## Ni3Sn in Pmmn, (001) surface, 4.5 Å film
PBEsol results
electron work function: 4.68 eV

## orthorhombic CaNbO₃(001) surface, 10.9 Å slab
BLYP results
electron work function: 2.15 eV

## ZrTiB₄(112̄0) surface in #191, 7.7 Å slab
HSE12s results
electron work function: 4.25 eV

## Mg₂LaPt₂(100) surface in #139, 6.1 Å slab
N12 results
electron work function: 3.31 eV

## ScNiC₂, film, in (100) orientation,, about 8 Å thick, with cobalt in place of the outermost nickel
HSE06 results
electron work function: 3.66 eV

## VB3 in R-3m, (11-20) surface, 5.8 Å film
r2SCAN results
electron work function: 4.89 eV

## V₂Pd₅(001) surface in #15, 3.5 Å slab
r2SCAN results
electron work function: 4.10 eV

## VTaNbC₃(110) surface in #107, 6.5 Å slab
PBEsol results
electron work function: 3.70 eV